Calculations on trigonal O6Sc2SrZr (space group P-3m1) with DD-r²SCANH yield a calculated minimum direct band gap of 5.871 eV.